Calculated properties

At the HSE level, orthorhombic Sc2TiO5 (space group Pnma) shows a theoretical band-gap energy of 4.87 eV. According to HSE, monoclinic C24H12Cl4O8S8 (space group C2/m) has a theoretical band-gap energy of 0.80 eV. At the HSE level, orthorhombic TlMnBr3 (space group Pnma) shows a theoretical band-gap energy of 3.32 eV. According to r²SCAN, Eu(HF)(BF4)2F (space group P21/m) has a theoretical band-gap energy of 0.74 eV.